{"formula": "niobium monoxide", "sg": "Pm3̄m, #221", "xc": "PBEsol", "density of states within about 0.4 eV of the Fermi level [states/eV per atom]": 0.394}
{"formula": "SrAu₂Ag₂", "sg": "I4/mmm, #139", "case": "Pb_Ag, 1 of 10 replaced", "xc": "r2SCAN+SOC", "density of states within about 0.4 eV of the Fermi level [states/eV per atom]": 0.355}
{"formula": "In₅N₂As₃", "sg": "Imm2, #44", "xc": "r2SCAN+SOC", "density of states within about 0.4 eV of the Fermi level [states/eV per atom]": 0.039}
{"formula": "Ba₃MgO", "sg": "Pm3̄m, #221", "case": "N_O, 1 of 8 replaced", "xc": "LDA", "density of states within about 0.4 eV of the Fermi level [states/eV per atom]": 0.949}
{"formula": "TiPt₁₂Sn₃", "sg": "P4/mmm, #123", "case": "Zn_Sn (site 1 of 2), 1 of 6 replaced", "xc": "BEEF-vdW", "density of states within about 0.4 eV of the Fermi level [states/eV per atom]": 0.446}
{"formula": "ScPdGa₅", "sg": "P4/mmm, #123", "case": "V_Pd⁰, periodic cell with 28 atoms", "xc": "HSE06", "density of states within about 0.4 eV of the Fermi level [states/eV per atom]": 0.279}
{"formula": "HfCrSi", "sg": "Pnma, #62", "case": "Y_Hf, 1 of 8 replaced", "xc": "r²SCAN", "density of states within about 0.4 eV of the Fermi level [states/eV per atom]": 0.529}
{"formula": "TaMo₃Se₆Te₂", "sg": "Cm, #8", "case": "V_Te⁰ (next to 1 Mo and 2 Ta), periodic cell with 24 atoms", "xc": "r²SCAN", "remark": "doubtful: the average over energy may be far from the value at the Fermi level itself, and can even change the other way", "density of states within about 0.4 eV of the Fermi level [states/eV per atom]": 0.170}
{"formula": "fluorite-type PtSn2", "sg": "Fm-3m", "xc": "rev-vdW-DF2", "density of states within about 0.4 eV of the Fermi level [states/eV per atom]": 0.396}
{"formula": "CaHf4S8", "sg": "R-3m", "case": "Zr substituting for Hf (site 1 of 2), 1 in 8", "xc": "PBEsol", "density of states within about 0.4 eV of the Fermi level [states/eV per atom]": 0.305}
{"formula": "Ba₈ZnGa₂", "sg": "P1̄, #2", "case": "Gaᵢ⁰, periodic cell with 33 atoms", "xc": "r²SCAN", "density of states within about 0.4 eV of the Fermi level [states/eV per atom]": 0.941}
{"formula": "Ti4Ta3NbC8", "sg": "P-1", "xc": "PBEsol", "density of states within about 0.4 eV of the Fermi level [states/eV per atom]": 0.300}
{"formula": "TiPd₂", "sg": "I4/mmm, #139", "case": "Zr_Ti, 1 of 9 replaced", "xc": "r²SCAN", "density of states within about 0.4 eV of the Fermi level [states/eV per atom]": 0.592}
{"formula": "Cr₄SnSe₈", "sg": "F4̄3m, #216", "xc": "r²SCAN", "density of states within about 0.4 eV of the Fermi level [states/eV per atom]": 0.279, "spin polarisation near the Fermi level [%]": 74.01, "largest spin moment on one atom [μB]": 3.053}
{"formula": "Sn2GeSi", "sg": "Ama2", "xc": "HSE06", "density of states within about 0.4 eV of the Fermi level [states/eV per atom]": 0.061}
{"formula": "NbV₂Mo", "sg": "P4/mmm, #123", "case": "Nb_Mo⁰, periodic cell with 32 atoms", "xc": "PBEsol", "density of states within about 0.4 eV of the Fermi level [states/eV per atom]": 1.280}
{"formula": "CoPdZn₆", "sg": "P4/mmm, #123", "xc": "HSE06", "density of states within about 0.4 eV of the Fermi level [states/eV per atom]": 0.341}
{"formula": "AuAgCu2", "sg": "Pmmm", "case": "neutral Cu vacancy, 32-atom cell", "xc": "r2SCAN+SOC", "density of states within about 0.4 eV of the Fermi level [states/eV per atom]": 0.267}
{"formula": "Ta4Nb2TiC7", "sg": "Cm", "case": "neutral Nb vacancy (site 1 of 2), 42-atom cell", "xc": "r²SCAN", "density of states within about 0.4 eV of the Fermi level [states/eV per atom]": 0.273}
{"formula": "Zr₄InC₂Se", "sg": "P6̄m2, #187", "case": "V_Zr⁰ (site 2 of 2), periodic cell with 32 atoms", "xc": "r2SCAN+SOC", "density of states within about 0.4 eV of the Fermi level [states/eV per atom]": 0.350}
{"formula": "D022 vanadium trialuminide", "case": "Cr_V, 1 of 9 replaced", "xc": "r2SCAN+rVV10", "density of states within about 0.4 eV of the Fermi level [states/eV per atom]": 0.270, "spin polarisation near the Fermi level [%]": 7.13, "net spin moment of the cell [μB]": 1.174, "largest spin moment on one atom [μB]": 1.966}
{"formula": "CaCuGa2Sn", "sg": "C2", "xc": "N12", "density of states within about 0.4 eV of the Fermi level [states/eV per atom]": 0.236}
{"formula": "Ba₂CuGa₃Ge₄", "sg": "P4̄m2, #115", "xc": "PBEsol", "density of states within about 0.4 eV of the Fermi level [states/eV per atom]": 0.332}
{"formula": "TaPd", "sg": "P4/nmm, #129", "case": "As_Pd, 1 of 16 replaced", "xc": "PBEsol", "density of states within about 0.4 eV of the Fermi level [states/eV per atom]": 0.665}